First-principles data

Within one-shot HSE06 on r²SCAN+rVV10 orbitals and geometries, a free-standing (110) film of 5 cation layers cut from zinc blende (F-43m) GaN (indexed on a 4.5 × 4.5 × 4.5 Å cell, bare) (remark: not checked against measurements; the k-mesh can miss a band edge) is found to have an E_vac − E_VBM averaged over both surfaces of 6.55 eV, an average electron affinity (EA) of the top and bottom surfaces of 3.84 eV and a calculated bandgap (counting any surface states) of 2.72 eV.
Within r²SCAN, a Zn atom (bonded to 4 O; 2.40 Å from the defect) at interstitial H (charge +1; as a hydroxyl; nearest metals Zn at 2.4 Å, In at 2.6 Å, In at 2.7 Å, Ga at 2.9 Å and In at 3.4 Å) in InGaZnO4 in a low-density amorphous state at 5.53 g/cm³ (remark: such values missed their lab check; a learned potential made the glass; includes a lasting rearrangement of the glass) is found to have a ⁶⁷Zn quadrupole coupling constant (C_Q) of 27.8 MHz and an EFG asymmetry parameter η of 0.23.
Within PBE0-D3(BJ)//ωB97X-D3(BJ), the gas-phase dissociative electron attachment e⁻ + ZnEt(NHtBu) → Zn(NHtBu)⁻ + C2H5 (remark: not checked against measurements) is found to have a thermodynamic threshold (T = 0 K) of 1.65 eV.
Within r²SCAN+rVV10, HfO2 (polar orthorhombic, No. 29) doped with Lu and Nb on 3.12% and 3.12% of the cation sites respectively (fully relaxed Hf30LuNbO64 supercell, one special quasi-random structure) (remark: not checked against measurements) is found to have a calculated bandgap (counting any defect levels) of 3.50 eV.
Within scalar-relativistic CCSD(T), a neutral As atom interacting with a neutral Ru atom in vacuum (lowest electronic state found, head-on collision, vs. center-of-mass energy) (remark: not checked against measurements) is found to have a closest-approach distance at 1 eV of 1.731 Å, a closest-approach distance at 3 eV of 1.669 Å, a closest-approach distance at 10 eV of 1.533 Å, a closest-approach distance at 30 eV of 1.345 Å, a closest-approach distance at 100 eV of 1.104 Å and a closest-approach distance at 300 eV of 0.866 Å.
Si-substituted NiAl(100) (Al-terminated, one Al → Si, site depth 2.9 Å) was studied in rev-vdW-DF2 (remark: this method missed its lab check on pure metals), where its seg. energy (ref. like site at depth 5.7 Å, negative favors this site) equals 0.11 eV.
subsurface C interstitial in Ru(10-10) (1.4 × 10¹⁴ C atoms/cm², most stable position in the 2.15–4.3 Å depth range) was studied in BEEF-vdW on rescaled rev-vdW-DF2 geometries (remark: the same calculation in rev-vdW-DF2 missed its lab check on pure metals), where its C absorption energy relative to CH4(g) − 2 H2(g) (negative if exothermic) equals 2.77 eV and its energy relative to adsorbed C equals 1.19 eV.
Within r²SCAN ΔSCF on r²SCAN+rVV10 geometries, a surface Co atom (bonded to 9 Co, and to Cl of the adsorbate; 0.1 Å above the adsorbate-free surface's top heavy atom; one of 5 alike) beside reacted SiCl4 (split into Cl2Si (on Co) and 2 × Cl (on Co)) on bare Co(0001) surface (surface coverage 1.19 nm⁻²) (remark: its lab check passed, but had no case like this; its calibration, in a metal, may not carry over; other products may be lower; about the mean of a spin-split line) is found to have a Co 2p3/2 core-level binding energy (CLBE, Fermi-level reference, aligned to one measured peak) of 778.25 eV.
Sb on Si's site in 3C-SiC (F-43m) (charge +1, no free-carrier scattering, 1e20 defects/cm³) was studied in PBEsol (partly with r²SCAN force constants) + T-matrix and Boltzmann transport (remark: the same calculation in r2SCAN missed its lab check on dopants that give free carriers; may not be converged in the phonon mesh; from a small supercell, whose images affect the defect strongly), where its κL (300 K, defect mass perturbation only) equals 192 W/(m·K).
Within PBEsol on r²SCAN+rVV10 geometries, a free-standing ZrO2 slab (parent phase: monoclinic P21/c, orientation: (111), cation layers: 5) (double-sided H2O adsorption, 3 per side per 49 Å² cell) (remark: not checked against measurements) is found to have an energy above the monoclinic bulk (space group P21/c), with H2O referenced to the free molecule at 0 K of -6.3 meV per cation.
the silylation channel of the gas-phase GeCl4 + Si2H6 reaction leading to GeCl3SiH3 + SiH3Cl was studied in PW6B95-D3(BJ)//ωB97X-D3(BJ) (remark: not checked against measurements), where its enthalpy of reaction at 298 K equals -54.5 kJ mol⁻¹.
A freestanding 1.84-nm-thick (110)-oriented thin film of CuAl2 (I4/mcm) (17-layer slab, Al-terminated on both sides, outermost Al–Al interlayer spacing 1.35 Å before relaxation, ordered F adlayer on the top surface at 4.9 atoms/nm², transport along [1-1-1] at 300 K) was studied in PBEsol on rescaled r²SCAN geometries (remark: not checked against measurements), where its ballistic conductance per unit width for a Fermi level shift of -0.2 eV equals 16.0 G₀/nm, its ballistic conductance per unit width for a Fermi level shift of -0.1 eV equals 15.2 G₀/nm, its ballistic conductance per unit width for a Fermi level shift of +0.1 eV equals 15.6 G₀/nm and its ballistic conductance per unit width for a Fermi level shift of +0.2 eV equals 15.2 G₀/nm.
Within harmonic transition-state theory on r²SCAN+rVV10//rev-vdW-DF2, the formation of surface-bound Al(acac) and one Cl adatom from Al(acac)Cl adsorbed on the Al/Co-terminated (110) facet of CoAl (acac: acetylacetonate) (remark: the same calculation in rev-vdW-DF2 missed its lab check on barriers; the program warned about an electronic state; the slab's lower magnetic state isn't used) is found to have a log10 of the forward rate constant in s⁻¹ at 200 °C of 9.4, a log10 of the forward rate constant in s⁻¹ at 300 °C of 10.4 and a log10 of the forward rate constant in s⁻¹ at 400 °C of 11.1.
Within PW6B95-D3(BJ)//ωB97X-D3(BJ), an intermediate of the gas-phase silylation Rh(acac)(cod) + SiH4 → Rh(SiH3)(cod) + Hacac (singlet, whose only reacting bonds are the old Rh-O and the new Rh-Si; Hacac: acetylacetone (enol), acac: acetylacetonate, cod: 1,5-cyclooctadiene) (remark: not checked against measurements) is found to have an enthalpy minus the summed enthalpies of the isolated reactants, all at 298 K of 24.2 kJ mol⁻¹.
Within r²SCAN+rVV10, the band of the rock of CH3 bonded to Si (the highest in wavenumber of 3 such; 3 modes per cell) at the reacting site after the step Si-H* + SiMe3(NMe2) → Si-SiMe3* + HNMe2 on Si(111), with one H on each top Si atom (1.2 nm² cell) (remark: the product may have lower forms) is found to have an intensity-weighted mean harmonic frequency of 850 1/cm and a harmonic wavenumber ν̃ of the deuterated analogue (D instead of H) of 712 1/cm.
Within CCSD(T)//ωB97X-D3(BJ), the gas-phase electron-impact dissociative ionization e + Mo(CO)3 → Mo(CO)2⁺ + CO + 2e (remark: not checked against measurements; a large triples correction) is found to have a thermodynamic threshold (T = 0 K) of 9.37 eV.
Within RPBE on PBEsol geometries, Ta solute substituting for Ir at the edge dislocation with Burgers vector 1/2⟨110⟩ in Ir (Fm-3m) (b = 1/2⟨110⟩, line direction ⟨112⟩, slip plane (111), defect spacing of 9.4 Å along the line) (remark: the same calculation in r2SCAN missed its lab check in other metals) is found to have a dislocation binding energy Eb (Eb > 0 means attraction) of 0.60 eV.
Within r²SCAN-D4//ωB97X-D3(BJ), vapor-phase W(CO)3(PH3) splitting into neutral W(CO)2(PH3) and CO fragments (remark: not checked against measurements) is found to have a BDE at 0 K of 2.62 eV.
Within r²SCAN+rVV10, antipolar Pbca HfO2 co-doped with 12.5% Al on the cation sublattice and 6.25% F on the anion sublattice (fully relaxed Hf28Al4O60F4 supercell, one special quasi-random structure) is found to have a mean Bader charge on Al atoms of 2.59 e, a mean Bader charge on Hf atoms of 2.73 e, a mean Bader charge on O atoms of -1.40 e and a mean Bader charge on F atoms of -0.81 e.
Within PBE0-D3(BJ) on r²SCAN+rVV10 geometries, the reaction Si-N + HF → Si-F + H-N of one molecule with one Si-N bond in Si28B24N54C8H10 model of amorphous SiBCN with 8 at.% hydrogen (single representative site, d(Si–N) = 1.67 Å, attacked Si coordination: 3 N + 1 C, leaving N coordination: 3 Si, ∠Si–N–Si = 124° and 140° to the breaking bond) (remark: the same calculation in r2SCAN+rVV10 missed its lab check on reaction energies; the glass is a bond-switching model; other bonds change too; this glass's gap and easiest reactions may be those of defects; the molecule falls apart with no barrier; the attacked bond doesn't fully break) is found to have a ΔE_rxn (vs. free molecule + empty glass, negative = favourable) of 0.11 eV.
GaMe3 adsorbed on dried amorphous SiO2, with strained, exposed Si and 1.4 free OH per nm² (intact molecule, surface coverage 0.69 nm^-2) was studied in r²SCAN+rVV10 (remark: one small patch, and a learned potential made the glass; the surface is metastable, as it has a lower form; at best metastable, as a reacted form is lower in r2SCAN+rVV10), where its net QTAIM charge of the adsorbate equals -0.02 e and its vacuum level shift upon adsorption equals 0.18 eV.
Within r²SCAN, Mo at an interstitial site in ordered In0.125Al0.875N (Cm) (alloy with an ordered atomic arrangement) is found to have a Q_Bader(Mo), q = +3 of 1.33 e, a Q_Bader(Mo), q = +2 of 0.84 e, a Q_Bader(Mo), q = +1 of 0.31 e and a Q_Bader(Mo), q = 0 of -0.12 e.
Within rev-vdW-DF2, the reaction 3 Ni(acac)2(g) + AlCl3(g) + 9/2 H2(g) → Ni3Al(s) + 6 CH3CCC(CH3)O(g) + 3 HCl(g) + 6 H2O(g) (acac: acetylacetonate) (remark: this method missed its lab check, putting depositions too far uphill) is found to have a ΔE_rxn (electronic) of 12.59 eV, a Gibbs free energy change at 200 °C for gaseous reactants and products each at 1 bar of 5.72 eV, a Gibbs free energy change at 300 °C for gaseous reactants and products each at 1 bar of 4.30 eV and a Gibbs free energy change at 400 °C for gaseous reactants and products each at 1 bar of 2.90 eV.
Rh at an interstitial site in monoclinic HfO2 (net magnetization 1 μB (q = +4), 0 μB (q = +3)) was studied in DD-r²SCAN (remark: an unsure charge correction; such values missed their lab check), where its ΔE_rel at q = +4, initial geometry q = +3 equals 0.81 eV, its S (q = +4, from the q = +3 geometry) equals 17, its 1D effective phonon energy ħΩ, charge +4, +4/+3 CCD equals 38 meV, its ΔE_rel at q = +3, initial geometry q = +4 equals 0.85 eV, its S (q = +3, from the q = +4 geometry) equals 19 and its 1D effective phonon energy ħΩ, charge +3, +4/+3 CCD equals 37 meV.
Bis(ethylcyclopentadienyl)ruthenium adsorbed on a full inhibitor layer of ethanol (bound by EtOH + OH* → C2H5O* + H2O; 5.4 per nm²), less one molecule per cell, on amorphous Al2O3 with 7.2 OH per 100 Å² of surface (10 Pa gas pressure, 1.11 nm² cell) was studied in transition-state theory on r²SCAN+rVV10 (remark: not checked against measurements; one patch of a glass that a learned potential made; the slab has a lower form; with estimated vibrations), where its log10(θ) at adsorption-desorption equilibrium for the intact molecule, 250 °C, reactions ignored equals -6.9.
S-segregated Mo(110)/Ru(0001) coincidence interface (lowest-energy interstice, 1 solute/1.05 nm², 15:16 surface cells, 24.7° twist, 3% and 0.9% strain in Ru) was studied in r²SCAN (remark: not checked against measurements; an idealized interface, with no sites tried inside the Ru), where its ΔE_seg (bulk Mo substitutional reference, negative = exothermic segregation) equals -0.57 eV.
Within RPBE//rev-vdW-DF2, CH3/W(110) (in-plane cell area 1.14 nm²) is found to have an E_ads per adsorbate at 0.9 nm⁻² (average, negative = bound) of -2.09 eV, an E_ads per adsorbate at 3.5 nm⁻² (average, negative = bound) of -2.09 eV, an E_ads per adsorbate at 5.3 nm⁻² (average, negative = bound) of -1.97 eV, an E_ads per adsorbate at 7.0 nm⁻² (average, negative = bound) of -1.79 eV, an E_ads per adsorbate at 8.8 nm⁻² (average, negative = bound) of -1.60 eV and an E_ads per adsorbate at 10.5 nm⁻² (average, negative = bound) of -1.34 eV.
The reaction SiH2Cl2(g) → SiH2Cl* + Cl* (dissociative adsorption; the two halves go to facing atoms of two dimer rows) at whichever two nearby dimer atoms give the lowest path (bare Ge and bare Ge) on clean, 2×1-reconstructed three-layer Ge film on Si(001) (A = 2.36 nm² per surface cell) was studied in HSE06-D3(BJ)//r²SCAN+rVV10 (remark: not checked against measurements), where its reactant adsorption energy (negative if bound) equals -0.62 eV and its E_rxn (product vs. separated reactants) equals -1.27 eV.
Tricarbonyl(1,3-cyclohexadiene)ruthenium adsorbed on a full inhibitor layer of butylphosphonic acid (bound by BuPO3H2 → PC4H10O3* + ½ H2; 5.6 per nm²) on clean (100) surface of TiN (10 Pa gas pressure, 1.78 nm² cell) was studied in transition-state theory on optB88-vdW//r²SCAN+rVV10 (remark: not checked against measurements; its electronic state is in doubt; with estimated vibrations), where its log10(θ) at adsorption-desorption equilibrium for the intact molecule, 250 °C, reactions ignored equals -10.3.
W on Al's site in YAl3N4 (Cm) (an ordered alloy, on the 2a site with 4 N neighbours at a mean 1.96 Å) was studied in DD-RSH-CAM (remark: spin-orbit coupling matters here, and is left out; less sure for a partly filled d or f shell; a charge may not be stable), where its E(+/2+) - E_VBM equals 3.04 eV and its E_CBM - E(+/2+) equals 1.23 eV.
Within ωB97X-D3(BJ), gaseous Ru(dmbd) (name: (2,3-dimethylbutadiene)ruthenium) is found to have an energy of zero-point vibrations of 3.916 eV.
Within LAK on r²SCAN geometries, an O atom (bonded to 1 In and 3 Zn; 3.58 Å from the defect) at an O vacancy holding one H (charge +1; as H on metal; the missing O was bonded to 2 In and 1 Ga; nearest metals Ga at 1.8 Å, In at 2.1 Å, In at 2.2 Å, Ga at 3.1 Å and Ga at 3.2 Å) in a-InGaZnO (In:Ga:Zn = 1:3:2) (remark: such values missed their lab check; a learned potential made the glass) is found to have an oxygen-17 quadrupolar coupling C_Q of -3.40 MHz.